First-principles data

Ni7Ga2O10 (space group Cm) by r2SCAN+U → K0 200 GPa
Sr3YScO6 (space group R-3c) by DFT (r2SCAN) → enthalpy of formation -3.37 eV atom⁻¹
PbMg3Ti4O12 (space group R-3) by DFT (r2SCAN) → calculated minimum vertical gap between the valence and conduction bands 3.76 eV
Cu2Au13 (space group P-1), neutral vacancy on the Cu sublattice, at the Cu-rich extreme by DFT (r2SCAN) → defect formation energy 0.45 eV
Rb5Sc4O8 (space group Cmmm) by r2SCAN+rVV10 → K0 20 GPa
InGaF4 (space group Cmcm) by hybrid DFT (HSE06) → calculated minimum vertical gap between the valence and conduction bands 4.13 eV
SrTa6O16 (space group Amm2), vacancy on the O sublattice by r2SCAN, against HSE06's band edges → ionization energy of the deepest defect level, measured from the nearer band edge 0.67 eV
NbSb3(N3)12 (space group P1), ISPIN = 1 by r2SCAN+rVV10 → volume 13.3 Å³/atom
Sc2NiGe6 (space group Cmmm) by DFT (r2SCAN) → K0 93 GPa
Ga2Mo3O12 (space group P2/c) by r2SCAN+U → net magnetic moment μ 0.00 μB per atom
InGa3Sb3As (space group Pmn21) by r2SCAN+rVV10 → enthalpy of formation -0.23 eV atom⁻¹
W2Be17 (space group R-3m) by r2SCAN+rVV10 → volume 8.4 Å³/atom
K6HgPt(HSO3)2(SO3)2Cl4 (space group P1) by DFT (r2SCAN) → enthalpy of formation -1.57 eV atom⁻¹
NiCu4Be4Tl (space group P4/nmm) by DFT (r2SCAN) → volume 11.8 Å³/atom
La11Se8S8 (space group C2) by DFT (r2SCAN) → modulus of elasticity in shear 30 GPa, E-modulus 77 GPa
ordered Sn0.25Ge0.5Si0.25 (space group Pna21) by DFT (r2SCAN) → enthalpy of formation 0.04 eV atom⁻¹
ZrW2N4 (space group Pbcn), elements: metals by DFT (r2SCAN) → ΔE for the lowest-energy site swap of two unlike atoms 3.81 eV
SrAgCuSiSe4 (space group I-4) by HSE06+D3 → volume 22.6 Å³/atom
SrCaHf2O6 (space group R-3), (0001) surface by the study of adsorption in HSE06+D4 (starting from r2SCAN's structures) → energy change on fluorine adsorption using the HSE06 hybrid functional with Grimme's D4 dispersion 1.56 eV
TaW2Ga2B4 (space group Immm) by DFT (r2SCAN) → ρ_calc 12.54 g/cm3, energy above the lowest-energy combination of other phases 85 meV/atom, cohesive energy 6.38 eV atom⁻¹, DOS at the Fermi level 0.21 per eV per atom
GaNbSi2N4 (space group P-6m2) by DFT (r2SCAN) → enthalpy of formation -0.98 eV atom⁻¹
Sc18Sn4N17 (space group P-3m1) by r2SCAN+rVV10 → volume 13.0 Å³/atom
Mg8TcCd8Sn15As32 (space group P-4) by r2SCAN+rVV10 → volume 27.4 Å³/atom
Lu3AgCu2S6 (space group P31m) by DFT-PBEsol → K0 84 GPa